Calculated properties

## Sc2SrSnO6 (R3)
HSE06+BSE results
binding energy of the lowest direct exciton: 0.585 eV
refractive index at 589 nm with excitons: 2.085

## Nb5MoCN5 (P3m1)
rev-vdW-DF2 results
remark: doubtful: it includes the strain energy of another functional's geometry
formation energy: -1.0 eV per atom

## tetragonal AlSc$_2$Zn (P4/mmm), biaxial ε$_∥$ = +3%, (110) plane
PET-OMAD-S (machine-learned potential) results
energy relative to the unstrained cell: 16.49 meV/atom
mean in-plane stress, positive in tension: 4.505 GPa

## tetragonal RuSn$_2$ (I4/mcm)
optB88-vdW results
density of states within about 0.2 eV of the Fermi level: 0.634 states/eV per atom